Computed values

Compound  Symmetry  Case  Functional  Result
KBaBi2CrTc3O12  R3  -  DFT (r2SCAN)  formation energy per atom -1.84 eV atom⁻¹
Ba₄CoFeN₄  P1̄  -  DFT (r2SCAN)  formation energy per atom -0.60 eV atom⁻¹
LaCoC  P4₂/mmc  -  PBEsol with the coupling to phonons  γ 5.93 mJ/(mol K²)
AgZn₂InSe₄  P3m1  -  r2SCAN+rVV10  calculated band gap Eg 0.88 eV
Y₄Zr₄O₅N₄I₆  Immm  -  r2SCAN+rVV10  modulus of elasticity in shear 27 GPa; modulus of elasticity in tension 66 GPa
CsHgF2  P4/nmm  -  DFT (r2SCAN)  calculated band gap Eg 1.20 eV
Ni₉Ge  P4/mmm  (101) surface plane  DFT (r2SCAN)  γ_surf 2.48 J/m²
LiMn₂N₃  R3̄m  -  DFT (r2SCAN)  formation energy per atom -0.36 eV atom⁻¹